The initial uptake of tricarbonyl(trimethylenemethane)ruthenium after the inhibitor aniline (100 Pa; a layer with a one-molecule gap in each cell wherever it stays) on native copper oxide, modeled as Cu2O(100) with 5.6 bridging OH groups per nm², versus amorphous SiO2 with 4.1 OH groups per nm² (at 10 Pa precursor) was studied in transition-state theory on rev-vdW-DF2//r²SCAN+rVV10 (no better than guessing on published processes) (remark: this method missed its lab check on sticking probabilities; first steps on ideal surfaces, not a film's selectivity; one patch of a glass that a learned potential made; the reference surface relaxed to a lower form; the slab has a lower form; this approach missed its lab check on selectivity; uptake on oxidised Cu is rough), where its log10(rate on oxidised Cu / rate on SiO2) at 150 °C equals -14.5.